{"formula": "Al2O3", "case": "primary knock-on aluminum atom, corundum structure, bonded to 6 O, 190-atom cell at 0 K, kicked about 3° off [11-20], 29° from pointing at a bonded neighbour, on a line that passes 0.2 Å from the Al atom 4.8 Å ahead, one trajectory after a recoil of 42.8 eV", "xc": "HSE06 on r²SCAN geometries", "remark": "not checked against measurements", "stored energy E_stored of the displacement damage after structural relaxation [eV]": 5.82}
{"formula": "MgO", "sg": "Fm-3m, #225", "case": "primary knock-on oxygen atom, bonded to 6 Mg, 184-atom cell at 0 K, kicked about 3° off [100], 3° from pointing at a bonded neighbour, on a line that passes 0.1 Å from the Mg atom 2.1 Å ahead, one trajectory after a recoil of 106 eV", "xc": "RPBE on r²SCAN geometries", "remark": "not checked against measurements", "stored energy E_stored of the displacement damage after structural relaxation [eV]": 10.17}
{"formula": "HfO2", "case": "primary knock-on oxygen atom, monoclinic baddeleyite structure, axes a < b < c, β = 99°, bonded to 4 Hf, 192-atom cell at 0 K, kicked along [0.17 -1 0.28], 30° from pointing at a bonded neighbour, on a line that passes 1.1 Å from the Hf atom 1.9 Å ahead", "xc": "r²SCAN molecular dynamics", "remark": "not checked against measurements", "stored energy of the relaxed damage for a recoil energy of 35.7 eV [eV]": 5.56}
{"formula": "AlN", "sg": "P63mc, #186", "case": "primary knock-on nitrogen atom, wurtzite structure, bonded to 4 Al, 192-atom cell at 0 K, kicked about 3° off the line of one of its bonds, away from that neighbour, 68° from pointing at a bonded neighbour, 106° from the c axis, on a line that passes 1.4 Å from the N atom 4.1 Å ahead, one trajectory after a recoil of 22.6 eV", "xc": "HSE06 on r²SCAN geometries", "remark": "not checked against measurements", "stored energy E_stored of the displacement damage after structural relaxation [eV]": 9.48}
{"formula": "Si3N4", "case": "recoiling N atom, β-Si3N4 structure, off the threefold axes, bonded to 3 Si, 182-atom cell at 0 K, kicked about 3° off [0001], 34° from pointing at a bonded neighbour, on a line that passes 0.1 Å from the N atom 2.9 Å ahead, one trajectory after a recoil of 20.6 eV", "xc": "r2SCAN meta-GGA", "remark": "not checked against measurements", "stored energy E_stored of the displacement damage after structural relaxation [eV]": 6.70}
{"formula": "C", "sg": "Fd-3m, #227", "case": "primary knock-on carbon atom, bonded to 4 C, 184-atom cell at 0 K, kicked along [0.69 1 -0.38], 54° from pointing at a bonded neighbour, on a line that passes 0.8 Å from the C atom 4.3 Å ahead, one trajectory after a recoil of 46.9 eV", "xc": "RPBE on r²SCAN geometries", "remark": "not checked against measurements; run without spin, though a magnetic state lies lower", "stored energy E_stored of the displacement damage after structural relaxation [eV]": 18.48}
{"formula": "SiC", "sg": "P63mc, #186", "case": "primary knock-on silicon atom, 4H polytype, on one of the polytype's inequivalent sites, bonded to 4 C, 192-atom cell at 0 K, kicked about 3° off the line of one of its bonds, towards that neighbour, 3° from pointing at a bonded neighbour, 109° from the c axis, on a line that passes 0.1 Å from the C atom 1.9 Å ahead, one trajectory after a recoil of 22.6 eV", "xc": "PBEsol on r²SCAN geometries", "remark": "not checked against measurements", "stored energy E_stored of the displacement damage after structural relaxation [eV]": 5.90}
{"formula": "SiO2", "case": "recoiling O atom, α-quartz structure, bonded to 2 Si, 180-atom cell at 0 K, kicked about 3° off [11-20], 22° from pointing at a bonded neighbour, on a line that passes 0.3 Å from the O atom 4.9 Å ahead, one trajectory after a recoil of 39.1 eV", "xc": "PBEsol on r²SCAN geometries", "remark": "not checked against measurements", "stored energy E_stored of the displacement damage after structural relaxation [eV]": 5.73}